| crystal | symmetry | functional | phonon-limited resistivity at 77 K by Ziman's formula in r2SCAN, with any correction for spin-orbit coupling [μΩ cm] |
|---|---|---|---|
| LuZr2N3 | Immm | the Boltzmann equation for a metal (r2SCAN, scaled by Ziman's formula, with PBEsol's spin-orbit correction) | 1.28 |